First-principles data

Within DFT-PBEsol, monoclinic ordered Hf0.5Ti0.5Se2 (P21/m) (remark: without LO-TO splitting) is found to have a highest zone-center phonon frequency of 270 cm-1. rutile tin dioxide ((001) in-plane biaxial strain of +2%) was studied in DFT-PBEsol, where its lowest optical phonon at the zone centre (negative if imaginary) equals 118.5 cm⁻¹. Within DFT-PBEsol, orthorhombic BST50 (BaSrTi2O6) (Amm2) ((001) in-plane biaxial strain of +1.2%) is found to have a lattice constant a of 7.932 Å, a lattice constant b of 5.646 Å, a lattice constant c of 5.556 Å, a density of 5.562 g/cm³, a mean distance to the nearest neighbour of 2.062 Å and a shortest distance from O to its first shell of neighbours of 1.879 Å. trigonal Ti2VSe3Te3 (P3m1) (constrained to the Hf2VSe3Te3 lattice) was studied in PBE+D3(BJ), where its mean distance to the nearest neighbour equals 2.622 Å and its mean distance from the Ti site to its 6 nearest neighbours equals 2.676 Å. Ti3WSi8 (Cm) was studied in PET-OMat-S (machine-learned potential), where its lowest optical phonon at the zone centre (negative if imaginary) equals 89.20 cm⁻¹. SrPtSb (P-6m2) was studied in DFT-PBE (remark: without LO-TO splitting), where its highest zone-center phonon frequency equals 181 cm-1. rhombohedral CsLiTaNbO6 (R3m) was studied in DFT-PBEsol, where its volume equals 13.4 Å³/atom. Within MEAM (force field), cubic MgAl2 (Fd-3m) ((001) in-plane biaxial strain of +0.75%) is found to have a volume of 19.1 Å³/atom.